DFT results

We ran a dielectric-dependent hybrid + spin-orbit coupling on the β-Al0.25In0.5Ga1.25O3/β-Al1.25Ga0.75O3 interface, (010) orientation, at the in-plane lattice constant of β-Ga2O3 and found that its Ec(β-Al1.25Ga0.75O3) - Ec(β-Al0.25In0.5Ga1.25O3) is 1.57 eV, its computed bandgap of β-Al0.25In0.5Ga1.25O3 is 4.58 eV and its computed bandgap of β-Al1.25Ga0.75O3 is 6.37 eV.
When Si0.71875Ge0.28125/Si0.5Ge0.5 on Si0.5Ge0.5(110) is calculated with HSE06 + spin-orbit coupling, the Ec(Si0.5Ge0.5) - Ec(Si0.71875Ge0.28125) is 0.135 eV, the Ev(Si0.71875Ge0.28125) - Ev(Si0.5Ge0.5) is -0.136 eV, the computed bandgap of Si0.71875Ge0.28125 is 0.993 eV and the computed bandgap of Si0.5Ge0.5 is 0.991 eV.
We ran HSE06 + spin-orbit coupling on the GaAs0.6875P0.3125/Hg0.1875Zn0.375Cd0.125Mg0.3125S interface, (110) orientation, at the in-plane lattice constant of GaAs (remark: this method failed a lab check: barrier for electrons) and found that its Ec(Hg0.1875Zn0.375Cd0.125Mg0.3125S) - Ec(GaAs0.6875P0.3125) is -0.285 eV.
We ran HSE06 + spin-orbit coupling on the MgTe/AlSb interface, (110) orientation, at the in-plane lattice constant of In0.375Al0.625Sb (remark: this method failed a lab check: barrier for electrons) and found that its Ec(AlSb) - Ec(MgTe) is -0.337 eV.
We ran HSE06 + spin-orbit coupling on the In0.4375Ga0.5625P/AlAs0.8125P0.1875 interface, (001) orientation, at the in-plane lattice constant of GaAs and found that its Ec(AlAs0.8125P0.1875) - Ec(In0.4375Ga0.5625P) is -0.154 eV, its Ev(In0.4375Ga0.5625P) - Ev(AlAs0.8125P0.1875) is 0.159 eV, its computed bandgap of In0.4375Ga0.5625P is 1.95 eV and its computed bandgap of AlAs0.8125P0.1875 is 1.96 eV.
We ran HSE06 + spin-orbit coupling on the GaSb/GaAs0.6875Sb0.3125 interface, (001) orientation, at the in-plane lattice constant of GaAs0.375Sb0.625 and found that its Ec(GaAs0.6875Sb0.3125) - Ec(GaSb) is -0.592 eV, its Ev(GaSb) - Ev(GaAs0.6875Sb0.3125) is 0.400 eV, its computed bandgap of GaSb is 0.696 eV and its computed bandgap of GaAs0.6875Sb0.3125 is 0.504 eV.
We ran a dielectric-dependent hybrid + spin-orbit coupling on the LaScO3/PbZr0.25Ti0.75O3 interface, (001) orientation, at the in-plane lattice constant of BiScO3 (remark: this method failed a lab check: barrier for electrons) and found that its Ec(PbZr0.25Ti0.75O3) - Ec(LaScO3) is -2.68 eV.
When the In0.125Al0.875As0.6875P0.3125/In0.125Al0.875P interface, (001) orientation, at the in-plane lattice constant of GaAs is calculated with HSE06 + spin-orbit coupling, the Ec(In0.125Al0.875P) - Ec(In0.125Al0.875As0.6875P0.3125) is -0.297 eV, the Ev(In0.125Al0.875As0.6875P0.3125) - Ev(In0.125Al0.875P) is 0.258 eV, the computed bandgap of In0.125Al0.875As0.6875P0.3125 is 1.99 eV and the computed bandgap of In0.125Al0.875P is 1.95 eV.
When the InAs/Al0.625Ga0.375Sb interface, (001) orientation, at the in-plane lattice constant of AlSb is calculated with HSE06 + spin-orbit coupling, the Ec(Al0.625Ga0.375Sb) - Ec(InAs) is 1.39 eV, the Ev(InAs) - Ev(Al0.625Ga0.375Sb) is -0.277 eV, the computed bandgap of InAs is 0.175 eV and the computed bandgap of Al0.625Ga0.375Sb is 1.29 eV.
When the GaAs/GaP interface, (001) orientation, at the in-plane lattice constant of GaAs0.625P0.375 is calculated with HSE06 + spin-orbit coupling, the Ec(GaP) - Ec(GaAs) is -0.000504 eV, the Ev(GaAs) - Ev(GaP) is 0.447 eV, the computed bandgap of GaAs is 1.39 eV and the computed bandgap of GaP is 1.83 eV.
We ran HSE06 + spin-orbit coupling on AlAs/In0.8125Al0.1875As on In0.4375Ga0.5625As(001) and found that its Ec(In0.8125Al0.1875As) - Ec(AlAs) is -0.516 eV, its Ev(AlAs) - Ev(In0.8125Al0.1875As) is -0.432 eV, its computed bandgap of AlAs is 1.71 eV and its computed bandgap of In0.8125Al0.1875As is 0.761 eV.
We ran HSE06 + spin-orbit coupling on the InAs0.5P0.5/AlAs0.3125P0.1875Sb0.5 interface, (001) orientation, at the in-plane lattice constant of InP and found that its Ec(AlAs0.3125P0.1875Sb0.5) - Ec(InAs0.5P0.5) is 0.729 eV, its Ev(InAs0.5P0.5) - Ev(AlAs0.3125P0.1875Sb0.5) is -0.0599 eV, its computed bandgap of InAs0.5P0.5 is 0.834 eV and its computed bandgap of AlAs0.3125P0.1875Sb0.5 is 1.50 eV.
When the Zn0.3125Cd0.6875Se/Cd0.3125Mg0.6875S0.3125Se0.6875 interface, (001) orientation, at the in-plane lattice constant of Zn0.25Cd0.75Se is calculated with HSE06 + spin-orbit coupling, the Ec(Cd0.3125Mg0.6875S0.3125Se0.6875) - Ec(Zn0.3125Cd0.6875Se) is 0.634 eV, the Ev(Zn0.3125Cd0.6875Se) - Ev(Cd0.3125Mg0.6875S0.3125Se0.6875) is 0.612 eV, the computed bandgap of Zn0.3125Cd0.6875Se is 1.56 eV and the computed bandgap of Cd0.3125Mg0.6875S0.3125Se0.6875 is 2.80 eV.
We ran a dielectric-dependent hybrid + spin-orbit coupling on the β-In0.25Ga1.75O3/β-Al0.5In0.5GaO3 interface, (010) orientation, at the in-plane lattice constant of β-Al0.5In0.5GaO3 and found that its Ec(β-Al0.5In0.5GaO3) - Ec(β-In0.25Ga1.75O3) is 0.171 eV, its computed bandgap of β-In0.25Ga1.75O3 is 4.71 eV and its computed bandgap of β-Al0.5In0.5GaO3 is 4.68 eV.
We ran a dielectric-dependent hybrid + spin-orbit coupling on the β-Al0.75Ga1.25O3/β-AlGaO3 interface, (001) orientation, at the in-plane lattice constant of β-Ga2O3 and found that its Ec(β-AlGaO3) - Ec(β-Al0.75Ga1.25O3) is 0.261 eV, its computed bandgap of β-Al0.75Ga1.25O3 is 5.71 eV and its computed bandgap of β-AlGaO3 is 6.04 eV.
When the Si0.71875Ge0.28125/Si0.34375Ge0.65625 interface, (001) orientation, at the in-plane lattice constant of Si0.59375Ge0.40625 is calculated with HSE06 + spin-orbit coupling, the Ec(Si0.34375Ge0.65625) - Ec(Si0.71875Ge0.28125) is 0.261 eV, the Ev(Si0.71875Ge0.28125) - Ev(Si0.34375Ge0.65625) is -0.339 eV, the computed bandgap of Si0.71875Ge0.28125 is 0.945 eV and the computed bandgap of Si0.34375Ge0.65625 is 0.866 eV.
When the GaSb/In0.6875Ga0.3125As interface, (001) orientation, at the in-plane lattice constant of GaSb is calculated with HSE06 + spin-orbit coupling, the Ec(In0.6875Ga0.3125As) - Ec(GaSb) is -0.865 eV, the Ev(GaSb) - Ev(In0.6875Ga0.3125As) is 0.438 eV, the computed bandgap of GaSb is 0.589 eV and the computed bandgap of In0.6875Ga0.3125As is 0.163 eV.
When KNbO3/LaGa0.25Sc0.75O3 on SrTiO3(001) is calculated with a dielectric-dependent hybrid + spin-orbit coupling (remark: this method failed a lab check: barrier for electrons), the Ec(LaGa0.25Sc0.75O3) - Ec(KNbO3) is 3.50 eV.
We ran HSE06 + spin-orbit coupling on the Hg0.25Mg0.75S0.375Se0.3125Te0.3125/In0.1875Al0.8125As0.375Sb0.625 interface, (110) orientation, at the in-plane lattice constant of GaSb (remark: this method failed a lab check: barrier for electrons) and found that its Ec(In0.1875Al0.8125As0.375Sb0.625) - Ec(Hg0.25Mg0.75S0.375Se0.3125Te0.3125) is 0.821 eV.
When the GaAs0.75Sb0.25/Al0.9375Ga0.0625As0.4375Sb0.5625 interface, (001) orientation, at the in-plane lattice constant of InP is calculated with HSE06 + spin-orbit coupling, the Ec(Al0.9375Ga0.0625As0.4375Sb0.5625) - Ec(GaAs0.75Sb0.25) is 0.605 eV, the Ev(GaAs0.75Sb0.25) - Ev(Al0.9375Ga0.0625As0.4375Sb0.5625) is 0.277 eV, the computed bandgap of GaAs0.75Sb0.25 is 0.600 eV and the computed bandgap of Al0.9375Ga0.0625As0.4375Sb0.5625 is 1.48 eV.
When the GaAs0.8125Sb0.1875/Al0.0625Ga0.9375As interface, (001) orientation, at the in-plane lattice constant of GaAs is calculated with HSE06 + spin-orbit coupling, the Ec(Al0.0625Ga0.9375As) - Ec(GaAs0.8125Sb0.1875) is 0.0445 eV, the Ev(GaAs0.8125Sb0.1875) - Ev(Al0.0625Ga0.9375As) is 0.340 eV, the computed bandgap of GaAs0.8125Sb0.1875 is 0.989 eV and the computed bandgap of Al0.0625Ga0.9375As is 1.37 eV.
When the LaGaO3/NaTaO3 interface, (001) orientation, at the in-plane lattice constant of SrTiO3 is calculated with a dielectric-dependent hybrid + spin-orbit coupling (remark: this method failed a lab check: barrier for electrons), the Ec(NaTaO3) - Ec(LaGaO3) is -1.54 eV.
We ran HSE06 + spin-orbit coupling on the Si0.25Ge0.75/Si0.5Ge0.375Sn0.125 interface, (001) orientation, at the in-plane lattice constant of Ge and found that its Ec(Si0.5Ge0.375Sn0.125) - Ec(Si0.25Ge0.75) is -0.0790 eV, its Ev(Si0.25Ge0.75) - Ev(Si0.5Ge0.375Sn0.125) is 0.104 eV, its computed bandgap of Si0.25Ge0.75 is 0.788 eV and its computed bandgap of Si0.5Ge0.375Sn0.125 is 0.813 eV.
We ran HSE06 + spin-orbit coupling on Si0.25Ge0.75/Si0.46875Ge0.53125 on Si0.5Ge0.5(001) and found that its Ec(Si0.46875Ge0.53125) - Ec(Si0.25Ge0.75) is -0.115 eV, its Ev(Si0.25Ge0.75) - Ev(Si0.46875Ge0.53125) is 0.232 eV, its computed bandgap of Si0.25Ge0.75 is 0.848 eV and its computed bandgap of Si0.46875Ge0.53125 is 0.965 eV.
We ran HSE06 + spin-orbit coupling on the MgSe/MgSe0.6875Te0.3125 interface, (001) orientation, at the in-plane lattice constant of MgSe0.875Te0.125 and found that its Ec(MgSe0.6875Te0.3125) - Ec(MgSe) is 0.0879 eV, its Ev(MgSe) - Ev(MgSe0.6875Te0.3125) is -0.759 eV, its computed bandgap of MgSe is 3.47 eV and its computed bandgap of MgSe0.6875Te0.3125 is 2.79 eV.
When AlAs/In0.25Al0.75As on In0.25Al0.75As(110) is calculated with HSE06 + spin-orbit coupling, the Ec(In0.25Al0.75As) - Ec(AlAs) is 0.120 eV, the Ev(AlAs) - Ev(In0.25Al0.75As) is -0.0926 eV, the computed bandgap of AlAs is 1.91 eV and the computed bandgap of In0.25Al0.75As is 1.94 eV.
When the YScO3/SrTiO3 interface, (001) orientation, at the in-plane lattice constant of KTaO3 is calculated with a dielectric-dependent hybrid + spin-orbit coupling (remark: this method failed a lab check: barrier for electrons), the Ec(SrTiO3) - Ec(YScO3) is -2.89 eV.
When the NaTaO3/KTaO3 interface, (001) orientation, at the in-plane lattice constant of KTaO3 is calculated with a dielectric-dependent hybrid + spin-orbit coupling (remark: this method failed a lab check: barrier for electrons), the Ec(KTaO3) - Ec(NaTaO3) is -0.330 eV.
When the ZnSe0.6875Te0.3125/In0.75Ga0.25P interface, (110) orientation, at the in-plane lattice constant of Hg0.5Mg0.5S is calculated with HSE06 + spin-orbit coupling (remark: this method failed a lab check: barrier for electrons), the Ec(In0.75Ga0.25P) - Ec(ZnSe0.6875Te0.3125) is -0.286 eV.
When GaSb/In0.1875Al0.8125As0.5Sb0.5 on GaSb(001) is calculated with HSE06 + spin-orbit coupling, the Ec(In0.1875Al0.8125As0.5Sb0.5) - Ec(GaSb) is 0.217 eV, the Ev(GaSb) - Ev(In0.1875Al0.8125As0.5Sb0.5) is 0.594 eV, the computed bandgap of GaSb is 0.589 eV and the computed bandgap of In0.1875Al0.8125As0.5Sb0.5 is 1.40 eV.
When Zn0.8125Cd0.1875Se/Zn0.8125Mg0.1875Se on Zn0.8125Mg0.1875Se(001) is calculated with HSE06 + spin-orbit coupling, the Ec(Zn0.8125Mg0.1875Se) - Ec(Zn0.8125Cd0.1875Se) is 0.227 eV, the Ev(Zn0.8125Cd0.1875Se) - Ev(Zn0.8125Mg0.1875Se) is 0.189 eV, the computed bandgap of Zn0.8125Cd0.1875Se is 2.07 eV and the computed bandgap of Zn0.8125Mg0.1875Se is 2.49 eV.
We ran HSE06 + spin-orbit coupling on the Si0.96875Ge0.03125/Si interface, (110) orientation, at the in-plane lattice constant of Ge and found that its Ec(Si) - Ec(Si0.96875Ge0.03125) is -0.00837 eV, its Ev(Si0.96875Ge0.03125) - Ev(Si) is 0.0447 eV, its computed bandgap of Si0.96875Ge0.03125 is 0.809 eV and its computed bandgap of Si is 0.845 eV.